Computed values

1. Re3ON [#164]: r²SCAN mass density 16.50 g/cm³, E_hull (compound itself excluded from the hull) 66 meV per atom, cohesive energy per atom 6.55 eV per atom, density of states at the Fermi level 0.32 per eV per atom
2. BaC3F [P-3m1]: r²SCAN mass density 4.45 g/cm³, E_hull (compound itself excluded from the hull) 42 meV per atom, cohesive energy per atom 6.46 eV per atom, density of states at the Fermi level 0.16 per eV per atom
3. Sr2CuNb5O10 [#28]: r²SCAN mass density 6.12 g/cm³, E_hull (compound itself excluded from the hull) 56 meV per atom, cohesive energy per atom 6.45 eV per atom
4. LiSiB6 [#74]: r2SCAN+rVV10 mass density 2.33 g/cm³, E_hull (compound itself excluded from the hull) 82 meV per atom, cohesive energy per atom 5.67 eV per atom
5. BaTi5N6 [P4/nmm]: r²SCAN mass density 5.35 g/cm³, E_hull (compound itself excluded from the hull) 78 meV per atom, cohesive energy per atom 6.24 eV per atom, density of states at the Fermi level 0.22 per eV per atom
6. hafnium molybdate [#166]: r2SCAN+rVV10 mass density 3.85 g/cm³, cohesive energy per atom 6.28 eV per atom
7. ZrSnTe3 [#70]: r²SCAN mass density 5.75 g/cm³, E_hull (compound itself excluded from the hull) 31 meV per atom, cohesive energy per atom 3.87 eV per atom
8. TlCu3In6GeSe13 [#146]: r2SCAN+rVV10 mass density 5.70 g/cm³, E_hull (compound itself excluded from the hull) 28 meV per atom, cohesive energy per atom 3.44 eV per atom
9. CsLaSiO4 [#19]: r²SCAN mass density 5.33 g/cm³
10. LiAgH2 [#67], ISPIN = 1: r²SCAN mass density 5.14 g/cm³, cohesive energy per atom 2.35 eV per atom, density of states at the Fermi level 0.032 per eV per atom
11. Na2Zn12Al5 [R-3m]: r²SCAN mass density 5.20 g/cm³, cohesive energy per atom 2.02 eV per atom, density of states at the Fermi level 0.229 per eV per atom
12. Ti2Nb4O [#12]: r²SCAN mass density 7.37 g/cm³, E_hull (compound itself excluded from the hull) 64 meV per atom, cohesive energy per atom 6.19 eV per atom, density of states at the Fermi level 1.05 per eV per atom